Calculated properties

Ca4P2O(001) (I4/mmm)/RuSi(100) (P2_13) was studied in r2SCAN+rVV10, where its work of separation equals 2.27 J/m², its shortest distance across equals 2.41 Å and its interface dipole equals -1.61 eV.
Fd-3m Pd13Te3(111) on P63/mmc Ru(0001) was studied in r2SCAN+rVV10, where its work of separation equals 3.92 J/m², its shortest distance across equals 2.64 Å and its contact potential equals -0.421 eV.
W(110) in contact with bixbyite-type Sc2O3(110) was studied in r2SCAN+rVV10 (remark: this method failed a lab check: a work of adhesion's change between two substrates), where its work of separation equals 1.75 J/m², its work of adhesion (at most twice the metal's surface energy) equals 1.75 J/m² and its contact angle equals 124 degrees.
Pm-3m TmIn3(110) on I4/m Zr5Te4(110), fit 3 was studied in r2SCAN+rVV10, where its work of separation equals 1.09 J/m², its shortest distance across equals 2.90 Å and its contact potential equals 0.0373 eV.
ZnSe2(100) (Pa-3)/Ge(100) (Fd-3m) was studied in r2SCAN+rVV10, where its work of separation equals 1.27 J/m², its shortest distance across equals 2.33 Å and its interface dipole equals 0.482 eV.
Within r2SCAN+rVV10, YCu5(10-10) (P6/mmm)/ZnS(110) (F-43m) (remark: this method failed a lab check: work of separation) is found to have a work of separation of 1.69 J/m².
Au(111) in contact with anti-CdI2-type Ta2C(0001) was studied in r2SCAN+rVV10, where its work of separation equals 4.22 J/m² and its spacing equals 2.18 Å.
SrO(100) (Fm-3m)/BaGeO3(001) (P2_12_12_1) was studied in r2SCAN+rVV10, where its work of separation equals 0.579 J/m², its shortest distance across equals 2.54 Å and its interface dipole equals 0.204 eV.
Sr2TiO4(001) (I4/mmm)/AlSb(100) (F-43m) was studied in r2SCAN+rVV10, where its work of separation equals 1.20 J/m², its shortest distance across equals 1.76 Å and its interface dipole equals -3.39 eV.
BaZrN2(001) (P4/nmm)/CsPbBr3(010) (Pnma) was studied in r2SCAN+rVV10, where its work of separation equals 0.807 J/m², its shortest distance across equals 2.31 Å and its interface dipole equals -2.85 eV.
Within r2SCAN+rVV10, Pnma SrHfO3(001) on I-42d CuGaSe2(110) is found to have a work of separation of 1.06 J/m², a shortest distance across of 1.87 Å and an interface dipole of -1.00 eV.
Rh2P(110) (Fm-3m)/V5Si3(110) (I4/mcm) was studied in r2SCAN+rVV10, where its work of separation equals 4.10 J/m², its shortest distance across equals 2.34 Å and its contact potential equals 0.736 eV.
Within r2SCAN+rVV10, Co2Si(001) (Pnma)/RbSmO2(0001) (R-3m) (remark: this method failed a lab check: work of separation) is found to have a work of separation of 0.449 J/m².
MoB2(10-14) (R-3m)/BaCu2Se2(100) (Pnma) was studied in r2SCAN+rVV10 (remark: this method failed a lab check: work of separation), where its work of separation equals 2.04 J/m².
Ti5Si3(10-10) (P6_3/mcm)/Ni3S2(21-31) (R32) was studied in r2SCAN+rVV10, where its work of separation equals 3.32 J/m², its shortest distance across equals 2.21 Å and its contact potential equals -1.39 eV.
Within r2SCAN+rVV10, Zr2Si(001) (I4/mcm)/ZrC(100) (Fm-3m) is found to have a work of separation of 3.39 J/m², a shortest distance across of 2.30 Å and a contact potential of -0.0706 eV.